DFT results

## amorphous InGaZnO4 of low density (5.53 g/cm³), In atom (bonded to 6 O at 2.12 to 2.22 Å), defect-free, quenched sample 6
r2SCAN results
remark: such values missed their lab check, which had only other elements; a learned potential made the glass
quadrupole coupling constant C_Q of ¹¹⁵In: 142 MHz
electric-field-gradient (EFG) asymmetry η: 0.77